Relaxed structures from a DFT study of As on B's site next to a vacancy of B in BAs (F-43m)

They can include metastable forms and reference structures, such as a clean host or a free molecule. Learned potentials proposed many of the starting structures, and made any amorphous part.

A periodic cell (As129B126, net moment 1 μB), relaxed in DD-r2SCAN (10.7% exact exchange):
255
Lattice="-9.5469 9.5469 9.5469 9.5469 -9.5469 9.5469 9.5469 9.5469 -9.5469" pbc="T T T"
As 8.183 8.225 -8.183
B 7.1 9.562 -7.101
As 5.969 13.121 -5.969
As 5.928 8.35 -5.929
B 4.774 4.783 -4.774
B 7.159 7.16 -4.764
B 4.751 9.55 -4.751
B 4.78 14.309 -4.78
As 3.585 3.594 -3.585
As 8.348 3.57 -3.572
As 5.967 5.969 -3.574
As 10.74 5.965 -3.578
As 3.567 8.355 -3.568
As 8.356 8.353 -3.575
As 5.967 10.736 -3.575
As 3.587 13.113 -3.587
B 4.774 2.408 -2.38
B 9.544 2.382 -2.383
B 2.391 4.786 -2.391
B 7.168 4.782 -2.383
B 11.933 4.773 -2.386
B 4.774 7.166 -2.384
B 9.553 7.163 -2.384
B 2.379 9.548 -2.379
B 7.164 9.546 -2.384
B 4.777 11.927 -2.385
B 2.396 14.3 -2.396
As 1.191 3.608 -1.191
As 5.973 3.593 -1.196
As 10.738 3.578 -1.195
As 3.582 5.976 -1.192
As 8.36 5.972 -1.192
As 1.188 8.357 -1.189
As 5.97 8.355 -1.19
As 3.581 10.738 -1.19
As 1.197 13.12 -1.197
As 3.619 15.472 -1.207
B 2.41 16.679 -0.051
As 0.059 18.976 -0.059
B 2.435 2.442 -0.019
B 7.157 2.39 -0.006
B 11.932 2.38 -0.008
B 0 4.793 0
B 4.788 4.792 -0.003
B 9.548 4.775 0
B 2.388 7.166 0.001
B 7.168 7.167 0.003
B -0.004 9.546 0.004
B 4.777 9.548 0.003
B 2.386 11.929 0.002
B 0.001 14.311 -0.002
B 4.789 14.295 0.001
As 5.956 1.195 1.173
As 10.737 1.189 1.186
As 15.498 1.193 1.194
As -1.192 3.596 1.191
As 3.601 3.617 1.203
As 8.353 3.579 1.19
As 13.122 3.571 1.183
As 1.195 5.979 1.198
As 5.976 5.977 1.195
As 10.743 5.965 1.195
As -1.198 8.356 1.198
As 3.582 8.357 1.196
As 8.361 8.355 1.199
As 1.19 10.739 1.194
As 5.973 10.74 1.197
As -1.194 13.122 1.193
As 3.581 13.122 1.193
As 1.2 15.516 1.163
As 1.321 1.326 1.309
B 14.31 -2.387 2.387
B 2.423 -0.012 2.408
B 7.154 0.003 2.376
B 11.93 -0.001 2.383
B -0.011 2.42 2.418
B 4.78 2.391 2.381
B 9.545 2.38 2.378
B 14.315 2.386 2.386
B -2.389 4.776 2.389
B 2.392 4.792 2.395
B 7.164 4.776 2.385
B 11.937 4.755 2.372
B -0.001 7.165 2.389
B 4.779 7.166 2.389
B 9.556 7.163 2.393
B -2.393 9.541 2.393
B 2.384 9.547 2.386
B 7.17 9.55 2.392
B -0.004 11.93 2.389
B 4.773 11.931 2.387
B -2.391 14.308 2.391
B 2.383 14.324 2.38
B 0.006 16.667 2.42
As 8.351 -3.57 3.571
As 13.121 -3.578 3.579
As 1.194 -1.194 3.585
As 5.965 -1.191 3.571
As 10.736 -1.191 3.576
As -1.194 1.193 3.595
As 3.604 1.198 3.596
As 8.349 1.193 3.573
As 13.121 1.189 3.58
As 1.201 3.605 3.602
As 5.972 3.583 3.579
As 10.74 3.566 3.566
As 13.132 5.94 3.558
As -1.193 5.971 3.581
As 3.586 5.978 3.588
As 8.36 5.965 3.58
As -3.593 8.353 3.593
As 1.191 8.357 3.583
As 5.976 8.356 3.581
As -1.2 10.738 3.583
As 3.576 10.74 3.576
As -3.587 13.12 3.586
As 1.192 13.126 3.577
As -1.197 15.484 3.606
B 11.964 7.115 4.748
B 9.549 -4.755 4.759
B 2.389 -2.39 4.773
B 7.158 -2.381 4.767
B 11.93 -2.381 4.772
B 0.004 -0.001 4.78
B 4.784 -0.004 4.781
B 9.543 0.001 4.77
B -2.387 2.386 4.779
B 2.393 2.388 4.779
B 7.159 2.384 4.773
B 11.931 2.38 4.769
B 9.546 4.748 4.757
B -0.003 4.784 4.785
B 4.778 4.777 4.774
B -2.388 7.156 4.772
B 2.386 7.164 4.777
B 7.172 7.164 4.777
B -4.801 9.519 4.801
B -0.004 9.547 4.775
B 4.765 9.543 4.762
B -2.397 11.924 4.781
B 2.385 11.933 4.77
B 0.001 14.302 4.789
As 8.344 -5.929 5.945
As 10.753 5.925 5.928
As 5.95 10.744 5.942
As 5.959 -3.569 5.961
As 10.738 -3.571 5.965
As 3.58 -1.192 5.967
As 8.351 -1.19 5.964
As 1.201 1.192 5.971
As 5.971 1.193 5.971
As 10.737 1.191 5.966
As -1.183 3.571 5.972
As 3.586 3.584 5.971
As 8.353 3.575 5.965
As -3.558 5.94 5.961
As 1.193 5.973 5.973
As 5.976 5.969 5.968
As -5.997 8.291 5.996
As -1.199 8.353 5.966
As 3.579 8.354 5.966
As 8.388 8.351 5.965
As -3.6 10.734 5.974
As 1.19 10.741 5.965
As 3.576 13.131 5.961
B 9.565 -7.105 7.112
B -4.749 7.114 7.129
B 9.597 7.132 7.136
B 7.139 9.535 7.123
B 7.152 -4.755 7.154
B 4.77 -2.383 7.161
B 9.545 -2.381 7.158
B 2.391 -0.001 7.162
B 7.161 0 7.163
B 0.008 2.38 7.162
B 4.776 2.386 7.162
B 9.545 2.382 7.161
B -2.372 4.755 7.157
B 2.386 4.773 7.161
B 7.166 4.777 7.164
B -0.004 7.163 7.161
B 4.773 7.157 7.157
B -2.396 9.545 7.158
B 2.384 9.546 7.155
B 4.768 11.935 7.154
As -7.987 8.322 7.987
As 8.238 -8.221 8.226
As 5.944 -5.942 8.345
As 8.383 5.97 8.346
As -3.596 8.345 8.335
As 1.19 8.356 8.35
As 3.576 10.739 8.346
As -6.004 10.774 8.3
As 3.574 -3.574 8.354
As 8.348 -3.568 8.352
As 1.197 -1.191 8.357
As 5.964 -1.19 8.355
As -1.186 1.189 8.357
As 3.582 1.194 8.357
As 8.352 1.192 8.356
As -3.566 3.566 8.353
As 1.195 3.578 8.356
As 5.969 3.579 8.355
As -1.195 5.965 8.351
As 3.578 5.965 8.354
As 5.961 8.353 8.353
As -1.2 10.736 8.351
B 4.761 -4.763 9.549
B 7.158 -2.382 9.547
B -2.378 2.38 9.548
B 2.383 2.382 9.55
B 0 4.775 9.545
B 4.758 4.755 9.546
B 7.126 7.12 9.54
B -2.394 7.163 9.538
B 2.383 7.163 9.54
B -0.004 9.546 9.542
B 4.767 9.546 9.543
B -4.798 9.56 9.507
B 7.128 -7.127 9.557
B 2.386 -2.384 9.55
B 0.005 -0.001 9.551
B 4.772 0 9.551
B 7.157 2.383 9.55
As 5.966 -3.576 10.739
As 3.58 -1.194 10.745
As 1.196 1.189 10.746
As 5.963 1.191 10.747
As -1.19 3.579 10.74
As 3.571 3.57 10.746
As 5.94 5.937 10.744
As -3.58 5.965 10.733
As 1.191 5.972 10.734
As -5.966 8.351 10.705
As -1.199 8.355 10.732
As 3.575 8.353 10.737
B 4.774 -2.391 11.934
B 2.389 -0.002 11.942
B 0.006 2.39 11.937
B 4.765 2.377 11.944
B -2.386 4.776 11.929
B 2.382 4.782 11.926
B -4.777 7.164 11.922
B -0.003 7.167 11.925
As 1.211 -1.202 13.142
As -1.173 1.195 13.138
As 3.573 1.187 13.147
As -3.58 3.583 13.121
As 1.196 3.593 13.121
As -5.968 5.969 13.117
B 0.04 0.013 14.344
B -2.381 2.391 14.314
B 2.379 2.408 14.319
B -4.775 4.777 14.315
As 1.246 1.227 15.55

A periodic cell (As129B126, charge -1), relaxed in DD-r2SCAN (10.7% exact exchange):
255
Lattice="-9.5469 9.5469 9.5469 9.5469 -9.5469 9.5469 9.5469 9.5469 -9.5469" pbc="T T T"
As 8.354 7.944 -7.943
B 7.152 9.484 -7.126
As 8.285 6.006 -6.006
As 13.108 5.973 -5.972
As 10.701 8.32 -5.986
As 5.971 13.118 -5.967
As 5.928 8.344 -5.925
As 8.358 10.709 -5.95
B 4.767 4.767 -4.767
B 9.524 4.812 -4.812
B 7.166 11.925 -4.775
B 4.777 14.314 -4.776
B 7.121 7.137 -4.746
As 8.355 3.6 -3.599
As 13.115 3.589 -3.589
As 5.946 5.965 -3.557
As 10.735 5.985 -3.605
As 3.566 8.351 -3.566
As 8.352 8.35 -3.59
As 5.966 10.734 -3.578
As 3.583 13.119 -3.583
B 4.773 2.386 -2.386
B 9.54 2.395 -2.395
B 14.306 2.392 -2.392
B 2.386 4.779 -2.387
B 7.156 4.772 -2.387
B 11.919 4.785 -2.4
B 4.757 7.156 -2.371
B 9.543 7.161 -2.394
B 2.379 9.544 -2.38
B 7.163 9.54 -2.389
B 4.776 11.927 -2.386
B 2.392 14.305 -2.386
As 1.322 17.768 -1.301
As 3.59 1.188 -1.188
As 8.353 1.199 -1.198
As 13.127 1.192 -1.191
As 1.192 3.595 -1.193
As 5.97 3.58 -1.192
As 10.738 3.584 -1.201
As 15.485 3.604 -1.196
As 3.572 5.972 -1.183
As 8.354 5.967 -1.198
As 13.116 5.976 -1.2
As 1.187 8.355 -1.187
As 5.965 8.351 -1.193
As 10.736 8.354 -1.198
As 3.58 10.736 -1.191
B 4.774 -0.01 0.01
B 9.544 0.004 -0.004
B 14.321 -0.005 0.005
B 2.413 2.415 -0.006
B 7.159 2.385 0.002
B 11.931 2.388 -0.004
B 16.67 2.417 0.006
B -0.003 4.78 0.003
B 4.782 4.784 -0.001
B 9.545 4.773 -0.003
B 14.301 4.788 0
B 2.379 7.161 0.008
B 7.162 7.159 -0.002
B 11.927 7.163 -0.002
B -0.002 9.549 0.004
B 4.775 9.543 0
B 9.545 9.543 -0.002
B 2.391 11.93 -0.002
B 7.165 11.926 -0.001
B 0.04 14.304 0
B 4.787 14.303 0
B 2.421 16.629 0.021
As 18.967 -0.078 0.078
As 3.575 -1.202 1.202
As 8.352 -1.188 1.188
As 13.124 -1.198 1.198
As 5.968 1.194 1.197
As 10.739 1.193 1.19
As 15.531 1.155 1.208
As -1.194 3.584 1.196
As 3.603 3.6 1.203
As 8.354 3.58 1.192
As 13.129 3.574 1.193
As 1.191 5.97 1.201
As 5.972 5.972 1.194
As 10.741 5.963 1.191
As 8.356 8.349 1.192
As -1.191 8.356 1.198
As 3.577 8.355 1.196
As 1.189 10.745 1.194
As 5.971 10.733 1.194
As -1.195 13.137 1.197
As 3.585 13.12 1.196
As 1.154 15.534 1.227
As 1.322 1.301 1.326
B 2.39 14.322 2.348
B 4.772 -2.391 2.391
B 9.546 -2.379 2.379
B 14.306 -2.397 2.397
B 7.16 -0.001 2.389
B 11.931 0 2.385
B -0.013 2.407 2.426
B 4.789 2.396 2.399
B 9.545 2.383 2.384
B 14.33 2.376 2.382
B -2.39 4.773 2.389
B 2.387 4.779 2.394
B 7.164 4.777 2.388
B 11.933 4.768 2.385
B 0 7.162 2.393
B 4.772 7.16 2.387
B 9.547 7.155 2.385
B -2.385 9.549 2.388
B 2.38 9.549 2.384
B 7.162 9.54 2.384
B -0.004 11.941 2.386
B 4.779 11.924 2.377
B 2.421 -0.021 2.465
As 8.35 -3.567 3.567
As 13.116 -3.587 3.587
As 5.965 -1.193 3.582
As 10.738 -1.194 3.578
As 3.609 1.203 3.602
As 8.353 1.192 3.581
As 13.124 1.192 3.58
As 1.197 3.596 3.607
As 5.977 3.588 3.586
As 10.739 3.573 3.575
As -1.192 5.968 3.581
As 3.582 5.97 3.587
As 8.354 5.966 3.58
As 13.129 5.96 3.577
As 10.738 8.346 3.577
As -3.575 8.353 3.575
As 1.194 8.356 3.584
As 5.964 8.354 3.579
As -1.193 10.745 3.58
As 3.569 10.747 3.571
As 8.349 10.739 3.576
As 5.959 13.13 3.573
As 1.188 13.152 3.562
B 4.765 -4.765 4.765
B 9.546 -4.75 4.75
B 7.159 -2.384 4.773
B 11.928 -2.387 4.777
B 2.39 -2.348 4.772
B 0.04 0 4.79
B 4.787 0 4.791
B 9.547 -0.005 4.77
B 14.295 -0.001 4.791
B 2.392 2.387 4.789
B 7.164 2.387 4.778
B 11.932 2.383 4.77
B -0.004 4.782 4.787
B 4.777 4.776 4.78
B 9.543 4.76 4.765
B -2.383 7.159 4.77
B 2.387 7.163 4.779
B 7.157 7.158 4.774
B 11.934 7.153 4.769
B -4.765 9.548 4.764
B 4.754 9.547 4.759
B 9.543 9.544 4.768
B -0.002 9.55 4.775
B -2.391 11.934 4.775
B 2.372 11.947 4.762
B 7.154 11.937 4.763
As 8.347 -5.928 5.928
As -5.944 8.344 5.947
As 5.938 10.743 5.943
As 13.122 -5.969 5.969
As 5.959 -3.573 5.964
As 10.735 -3.575 5.966
As 3.585 -1.196 5.974
As 8.352 -1.192 5.968
As 1.19 1.198 5.984
As 5.973 1.194 5.976
As 10.738 1.185 5.962
As -1.191 3.575 5.972
As 3.583 3.583 5.975
As 8.356 3.575 5.972
As 10.744 5.94 5.951
As -3.57 5.962 5.959
As 1.192 5.972 5.974
As 5.971 5.967 5.976
As -1.193 8.355 5.967
As 3.582 8.354 5.973
As 8.353 8.352 5.963
As -3.577 10.739 5.968
As 1.191 10.748 5.964
B 9.56 -7.1 7.1
B 9.534 7.121 7.14
B 7.123 9.541 7.13
B -7.133 9.553 7.132
B 7.154 -4.763 7.157
B 4.779 -2.377 7.17
B 9.544 -2.385 7.163
B 2.391 0.002 7.164
B 7.165 0.001 7.168
B 0.008 2.395 7.174
B 4.776 2.387 7.167
B 9.555 2.374 7.152
B -2.383 4.769 7.16
B 2.385 4.777 7.164
B 7.166 4.775 7.169
B -4.758 7.148 7.151
B -0.002 7.164 7.164
B 4.783 7.165 7.171
B -2.388 9.545 7.162
B 2.384 9.551 7.159
As 8.235 -8.188 8.188
As 10.737 3.564 8.349
As -5.938 5.945 8.345
As 8.349 -3.576 8.355
As 5.971 -1.193 8.361
As -1.192 1.191 8.353
As 3.58 1.191 8.358
As 8.355 1.194 8.356
As -3.573 3.572 8.353
As 1.191 3.585 8.363
As 5.966 3.578 8.36
As -1.194 5.966 8.355
As 3.577 5.967 8.356
As 8.358 5.95 8.386
As -3.579 8.35 8.353
As 5.984 8.34 8.392
As 1.192 8.357 8.354
B 4.748 4.756 9.548
B -2.387 7.158 9.548
B 2.384 7.162 9.547
B 7.162 -2.383 9.555
B 4.775 0 9.552
B 2.379 2.381 9.55
B 7.163 2.389 9.555
B 0 4.777 9.552
B 7.152 7.126 9.611
As 5.964 -3.579 10.74
As 3.577 -1.195 10.739
As 1.187 1.187 10.739
As 5.965 1.193 10.743
As -1.195 3.58 10.74
As 3.566 3.566 10.743
As -3.582 5.965 10.74
As 1.191 5.97 10.741
As 5.928 5.925 10.75
B 4.772 -2.387 11.934
B 2.379 -0.008 11.933
B -0.003 2.384 11.932
B 4.757 2.371 11.938
B -2.388 4.775 11.931
B 2.381 4.771 11.934
B 7.121 4.746 11.957
As 3.572 1.183 13.123
As 1.188 3.581 13.122
As 5.946 3.558 13.129
B 2.386 2.387 14.316
As 1.192 1.194 15.5

A periodic cell (As129B126, charge +1, net moment 2 μB), relaxed in r2SCAN:
255
Lattice="-9.5691 9.5691 9.5691 9.5691 -9.5691 9.5691 9.5691 9.5691 -9.5691" pbc="T T T"
B 7.142 9.585 -7.143
As 5.957 8.365 -5.958
As 5.982 13.154 -5.983
B 4.785 4.795 -4.786
B 7.178 7.176 -4.776
B 4.773 9.574 -4.774
B 4.785 14.347 -4.785
As 3.593 3.603 -3.593
As 8.37 3.582 -3.58
As 13.152 3.591 -3.593
As 5.981 5.983 -3.583
As 10.765 5.979 -3.585
As 3.582 8.374 -3.583
As 8.375 8.372 -3.584
As 5.983 10.762 -3.585
As 3.592 13.142 -3.593
B 4.787 2.417 -2.383
B 9.567 2.389 -2.389
B 2.398 4.8 -2.399
B 7.185 4.795 -2.389
B 11.96 4.785 -2.391
B 4.786 7.184 -2.391
B 9.574 7.179 -2.39
B 2.388 9.57 -2.389
B 7.18 9.569 -2.39
B 4.788 11.955 -2.391
B 2.397 14.33 -2.398
As 8.368 1.195 -1.197
As 1.197 3.616 -1.197
As 5.99 3.605 -1.198
As 10.763 3.588 -1.197
As 3.591 5.992 -1.196
As 8.379 5.987 -1.195
As 1.193 8.376 -1.193
As 5.984 8.376 -1.194
As 3.59 10.762 -1.194
As 1.196 13.144 -1.197
As 5.992 13.142 -1.195
As 3.618 15.5 -1.195
B 7.173 2.396 -0.005
B 11.958 2.39 -0.004
B 2.45 2.45 -0.023
B 0.001 4.804 -0.002
B 4.801 4.807 -0.004
B 9.569 4.786 0
B 2.394 7.184 0.001
B 7.185 7.184 0.001
B -0.004 9.57 0.003
B 4.788 9.569 0.002
B 2.392 11.954 0.002
B -0.003 14.334 0.002
B 4.803 14.325 0.007
B 2.409 16.686 -0.004
As 5.973 1.199 1.183
As 10.762 1.192 1.19
As 15.538 1.196 1.191
As -1.193 3.607 1.192
As 3.617 3.63 1.205
As 8.372 3.588 1.193
As 13.154 3.585 1.191
As 1.197 5.993 1.2
As 5.991 5.993 1.198
As 10.765 5.98 1.197
As -1.201 8.375 1.201
As 3.59 8.376 1.198
As 8.378 8.376 1.2
As 1.193 10.762 1.198
As 5.985 10.764 1.199
As -1.2 13.146 1.199
As 3.589 13.147 1.199
As 1.198 15.524 1.192
As 1.35 1.343 1.319
As -1.334 17.801 1.333
B 9.567 -2.385 2.384
B 2.434 -0.015 2.42
B 7.172 0.002 2.385
B 11.958 0 2.388
B -0.01 2.428 2.421
B 4.792 2.398 2.389
B 9.566 2.385 2.383
B 14.35 2.394 2.392
B -2.396 4.79 2.396
B 2.398 4.805 2.399
B 7.179 4.786 2.39
B 11.957 4.775 2.385
B -0.003 7.183 2.396
B 4.789 7.182 2.393
B 9.573 7.178 2.396
B -2.399 9.571 2.398
B 2.389 9.568 2.391
B 7.183 9.571 2.396
B -0.003 11.955 2.396
B 4.785 11.956 2.394
B -2.396 14.341 2.396
B 2.391 14.341 2.399
B 0.014 16.701 2.427
As 8.371 -3.576 3.578
As 13.152 -3.586 3.588
As 1.198 -1.197 3.597
As 5.98 -1.194 3.582
As 10.762 -1.194 3.584
As -1.192 1.196 3.599
As 3.615 1.202 3.609
As 8.369 1.195 3.583
As 13.154 1.193 3.586
As 1.206 3.615 3.61
As 5.986 3.592 3.589
As 10.763 3.573 3.576
As -1.197 5.986 3.59
As 3.594 5.992 3.596
As 8.376 5.978 3.586
As 13.161 5.964 3.577
As -3.597 8.371 3.597
As 1.194 8.376 3.591
As 5.987 8.375 3.589
As -1.201 10.763 3.593
As 3.583 10.763 3.584
As 1.195 13.148 3.593
As -3.595 13.152 3.594
As -1.202 15.52 3.615
As 3.587 15.549 3.583
B 4.784 -4.783 4.782
B 9.573 -4.762 4.767
B 2.396 -2.397 4.786
B 7.175 -2.387 4.779
B 11.959 -2.386 4.782
B 0.003 -0.001 4.791
B 4.796 -0.005 4.795
B 9.566 0 4.781
B -2.393 2.394 4.788
B 2.397 2.395 4.791
B 7.175 2.387 4.783
B 11.959 2.385 4.78
B -0.005 4.797 4.796
B 4.786 4.786 4.785
B 9.562 4.756 4.766
B -2.397 7.178 4.789
B 2.39 7.181 4.788
B 7.183 7.177 4.786
B 11.96 7.152 4.774
B -4.804 9.575 4.803
B -0.004 9.568 4.787
B 4.774 9.564 4.772
B -2.397 11.958 4.79
B 2.39 11.956 4.786
B 0.004 14.337 4.799
As 10.764 5.931 5.95
As 8.364 -5.939 5.951
As 5.973 -3.577 5.975
As 10.764 -3.577 5.978
As 3.587 -1.195 5.982
As 8.37 -1.193 5.978
As 1.2 1.197 5.985
As 5.984 1.194 5.986
As 10.763 1.193 5.979
As -1.192 3.585 5.984
As 3.592 3.591 5.985
As 8.369 3.578 5.979
As -3.578 5.964 5.976
As 1.196 5.987 5.987
As 5.985 5.979 5.982
As -5.966 8.311 5.965
As -1.2 8.374 5.983
As 3.586 8.374 5.981
As 8.398 8.367 5.977
As -3.598 10.771 5.99
As 1.193 10.764 5.982
As 5.959 10.771 5.953
B 9.592 -7.119 7.118
B 7.148 9.555 7.135
B 7.17 -4.764 7.171
B 4.78 -2.388 7.178
B 9.567 -2.385 7.175
B 2.393 0 7.179
B 7.177 -0.001 7.179
B 0.003 2.39 7.18
B 4.782 2.387 7.178
B 9.566 2.385 7.176
B -2.386 4.775 7.18
B 2.39 4.785 7.177
B 7.17 4.772 7.177
B 9.573 7.116 7.16
B -4.775 7.152 7.178
B -0.004 7.179 7.178
B 4.782 7.172 7.173
B -2.399 9.57 7.176
B 2.389 9.569 7.175
B 4.777 11.964 7.172
As -8.072 8.225 8.071
As -6.001 10.789 8.32
As 5.958 -5.954 8.362
As 3.582 -3.582 8.373
As 8.368 -3.576 8.371
As 1.198 -1.194 8.376
As 5.977 -1.193 8.374
As -1.19 1.192 8.376
As 3.586 1.195 8.375
As 8.371 1.193 8.375
As 1.196 3.588 8.375
As 5.976 3.579 8.374
As -1.197 5.98 8.373
As 3.585 5.979 8.372
As 8.377 5.955 8.37
As -3.596 8.373 8.368
As 1.193 8.375 8.371
As 5.972 8.372 8.371
As 3.584 10.766 8.368
As -9.485 9.498 9.484
B -4.804 9.583 9.54
B 7.148 -7.141 9.579
B 4.772 -4.772 9.573
B 2.39 -2.39 9.572
B 7.173 -2.386 9.571
B 0.004 0 9.572
B 4.781 -0.001 9.572
B -2.384 2.385 9.572
B 2.388 2.389 9.571
B 7.172 2.386 9.571
B 0 4.786 9.568
B 4.769 4.768 9.564
B 7.141 7.132 9.554
B -2.396 7.178 9.565
B 2.389 7.179 9.563
B -0.004 9.569 9.565
B 4.777 9.568 9.565
As -5.977 8.367 10.74
As 5.978 -3.583 10.766
As 3.586 -1.195 10.769
As 1.196 1.195 10.769
As 5.975 1.194 10.769
As -1.194 3.588 10.765
As 3.579 3.582 10.768
As -3.587 5.978 10.761
As 1.194 5.987 10.759
As 5.953 5.951 10.771
As -1.2 8.376 10.759
As 3.583 8.372 10.762
B 4.78 -2.391 11.966
B 2.393 0.001 11.968
B 0.004 2.396 11.964
B 4.778 2.389 11.966
B -2.39 4.786 11.959
B 2.389 4.795 11.952
B -4.787 7.177 11.955
B 4.775 7.176 11.96
As 1.197 3.605 13.148
As 1.201 -1.196 13.165
As -1.183 1.199 13.164
As 3.578 1.202 13.166
As -3.59 3.592 13.151
B -2.389 2.398 14.346
B 0.028 0.013 14.372
B 2.383 2.417 14.35
As 1.248 1.22 15.569
As -1.32 1.343 17.788
